Computed values

1. Hg2GaBi5 (Cm): PET-OMat-S (machine-learned potential) average volume per atom 30.8 A^3/atom
2. SrAg2SeTe (P3m1), +1.5% biaxial strain parallel to (10-10): r²SCAN average volume per atom 27.6 A^3/atom
3. Rh2Pt4In7Sn (Pm), -1.6% uniaxial strain along [100]: PBEsol DOS near E_F (about ±0.4 eV) 0.479 states/eV per atom, energy difference ΔE with respect to the unstrained lattice 0.404 meV/atom, σ_uniaxial (tensile > 0) -0.355 GPa
4. ordered Si0.5Sn0.5 (P3m1): r²SCAN calculated lowest direct bandgap 0.363 eV
5. Zr3Se2Te4 (P-3m1): HSE06+D3(BJ) calculated band-gap energy 0.00 eV
6. alpha-lead monoxide, uniaxial [100] strain of +1%: HSE06 average electron effective mass 0.32 m_e
7. ZrRhPdCu (Pmmm): PBEsol (remark: without LO-TO splitting) highest optical phonon frequency at Γ 221 cm⁻¹
8. Ca2IrGaO6 (C2/m), +0.75% biaxial strain in the (010) plane: HSE06 highest spin moment of any atom 1.260 μB
9. CuAl4Sb4Te (Cm): HSE06 DOS near E_F (about ±0.2 eV) 0.227 states/eV per atom
10. C6H4ClN3 (P-1): B3PW91 calculated lowest direct bandgap 4.145 eV
11. LuN2 (Fm-3m): HSE06 E_form 0.71 eV per atom
12. Zn2Mg2SSe3 (P3m1): SCAN0 calculated lowest direct bandgap 3.767 eV
13. CdH2 (Pbcn): vdW-DF-C09 average electron effective mass 0.24 m_e
14. CaPb2Te3 (P-3m1), in the SrPb2Te3 lattice: PBEsol B_0 35 GPa
15. Ca2HgO2I2 (C2/m): r²SCAN average volume per atom 24.4 A^3/atom
16. BaMnSb2O8 (C2/m), all spins aligned parallel: GAM highest spin moment of any atom 2.978 μB